formula; symmetry; method; one-shot GW bandgap before subtracting the exciton binding energy [eV]
Sc3BO6; Cmc21; G0W0@r2SCAN, before the exciton; 6.42
wurtzite-derived Zn2PN3; -; G0W0@r2SCAN, before the exciton; 4.42